First-principles data

orthorhombic ZrTi3Fe4H4 (Fmm2)
functional: HSE06
remark: doubtful: a missing or small moment may come from starting with too little spin, or none
formation energy: 0.06 eV per atom

tetragonal La2RhNiB2N2 (P-4m2)
functional: BEEF-vdW
formation energy: -1.04 eV per atom

tetragonal Ca2PdIn (P4/mmm)
functional: r2SCAN
formation energy: -0.60 eV per atom

rhombohedral V3Ru2Ga2 (R-3m)
functional: PBEsol
formation energy: -0.35 eV per atom

tetragonal InGe3 (I4/mmm)
functional: r²SCAN-L
formation energy: 0.40 eV per atom

Lu2NbVO8 (I-4m2)
functional: PBEsol
formation energy: -3.09 eV per atom

tetragonal LaBi3 (I4/mmm)
functional: TM
remark: doubtful: it includes the strain energy of another functional's geometry
formation energy: -0.62 eV per atom

trigonal HfP2O6F2 (P-3m1), two-dimensional (2D) nanosheet, 1 layer
functional: r²SCAN+D3(BJ)-ATM
formation energy: -2.96 eV per atom

monoclinic Cu2HfSe3 (P21/m), two-dimensional (2D) nanosheet, 1 layer
functional: rVV10
formation energy: -0.55 eV per atom

monoclinic CoNi2Sn4 (C2/m)
functional: mBEEF
remark: doubtful: it includes the strain energy of another functional's geometry
formation energy: -0.19 eV per atom

tetragonal ScTaGa (P4/nmm)
functional: HSE06
remark: doubtful: it includes the strain energy of another functional's geometry
formation energy: -0.47 eV per atom

Ge3C (R-3m)
functional: BEEF-vdW
remark: doubtful: it includes the strain energy of another functional's geometry
formation energy: 0.58 eV per atom

monoclinic Al2InGaN4 (Cm)
functional: SevenNet-l3i5+D3(BJ) (machine-learned potential)
formation energy: -0.86 eV per atom

trigonal HfTi3Bi2P2 (P3m1)
functional: r²SCAN+D3(BJ)+SOC
remark: doubtful: it includes the strain energy of another functional's geometry
formation energy: -0.89 eV per atom

Rb2HgGeSe4 (I-4)
functional: LDA
remark: doubtful: it includes the strain energy of another functional's geometry
formation energy: -0.66 eV per atom

orthorhombic TiNb5Co16Al2 (Fmmm)
functional: r2SCAN
formation energy: -0.09 eV per atom

monoclinic HfZrTi2S8 (C2/m), two-dimensional (2D) nanosheet, 1 layer
functional: r2SCAN
remark: doubtful: it includes the strain energy of another functional's geometry
formation energy: -1.62 eV per atom

tetragonal Ba2UMnS2O4 (I4/mmm)
functional: HSE06
remark: doubtful: it includes the strain energy of another functional's geometry
formation energy: -2.60 eV per atom

rhombohedral Sr2PdZn (R3m)
functional: LDA
remark: doubtful: it includes the strain energy of another functional's geometry
formation energy: -0.38 eV per atom

monoclinic Co3Ni5 (P2/m)
functional: HSE06
remark: doubtful: it includes the strain energy of another functional's geometry
formation energy: -0.09 eV per atom

monoclinic In3Ga3As2Sb4 (Cm)
functional: SevenNet-l3i5 (machine-learned potential)
formation energy: -0.17 eV per atom

hexagonal Nb4SnC2P (P-6m2)
functional: HSE06
remark: doubtful: it includes the strain energy of another functional's geometry
formation energy: -0.76 eV per atom

monoclinic ordered Sc2Te0.75Se2.25 (C2)
functional: PBEsol
formation energy: -1.59 eV per atom

monoclinic AlGaSn2Te2 (P2/m)
functional: rVV10
formation energy: -0.18 eV per atom